Fe2MnTi3 (P4/mmm), 4 GPa
functional: WC
magnetic moment per atom: 0.07 μB per atom

Cs2F6MoNa (Fm-3m)
functional: revTPSS
magnetic moment per atom: 0.30 μB per atom

CoMo4Nb (Cmm2), with the lattice vectors of NbWMo4
functional: GGA-PBEsol
magnetic moment per atom: 0.13 μB per atom

MnZn12 (Im-3)
functional: r²SCAN
magnetic moment per atom: 0.27 μB per atom

Co2FeGa (Fm-3m), biaxially strained by +0.8% in the (001) plane
functional: mBEEF
magnetic moment per atom: 1.26 μB per atom
measured: unstrained Co2FeGa (Fm-3m): saturation moment per atom = 1.29 μB

Ba2BiO6Os (R-3), 6 GPa
functional: HSE06
remark: not the ground state
magnetic moment per atom: 0.30 μB per atom

F6Mn2Sr (P-31m)
functional: r²SCAN+SOC
magnetic moment per atom: 1.11 μB per atom

VPbO2 (R-3m), +2% uniaxial strain along [1-100]
functional: GGA-PBEsol
magnetic moment per atom: 0.44 μB per atom

Co2LaSi2 (I4/mmm), with the lattice vectors of LaOs2Si2
functional: HISS
magnetic moment per atom: 0.72 μB per atom

Fe3Mn5 (R32)
functional: PBEsol+SOC
magnetic moment per atom: 1.34 μB per atom

CoPdTi4 (P4/mmm)
functional: rev-vdW-DF2
magnetic moment per atom: 0.06 μB per atom

CrRh4 (I4/m), +1% [100] uniaxial strain, lateral dimensions fixed
functional: MGGAC
magnetic moment per atom: 0.34 μB per atom

Bi2Mn2Sr (P-3m1)
functional: SCAN
remark: not the ground state
magnetic moment per atom: 1.98 μB per atom

Br2Cl4Cs2Mo (I4/mmm)
functional: GGA-PBEsol
magnetic moment per atom: 0.22 μB per atom

MnCo2Ga3 (P4/mmm), -3.6% biaxial strain in the (110) plane
functional: PBEsol+SOC
magnetic moment per atom: 0.39 μB per atom

Sc2NbVO7 (Cm)
functional: SOGGA
magnetic moment per atom: 0.18 μB per atom